First-principles data

C2H9N4Se4P (Cc, monoclinic) by PBEsol+D3 -> hole conductivity effective mass (directional harmonic mean) 3.453 m₀
AlO (Imm2, orthorhombic), ε_biax = -3% in the (010) plane, all other strains zero by PBEsol -> hole conductivity effective mass (directional harmonic mean) 1.147 m₀, strain-induced change in total energy 25.66 meV per atom, average in-plane stress (tensile positive) -9.474 GPa
HfAg2Br5I (I4mm, tetragonal) by rev-vdW-DF2 (remark: doubtful) -> hole conductivity effective mass (directional harmonic mean) 1.052 m₀
C4H12Br4FeP (F-43m, cubic), at 1 GPa by HSE06+D3 -> hole conductivity effective mass (directional harmonic mean) 1.016 m₀, maximum site-projected spin moment 3.940 μB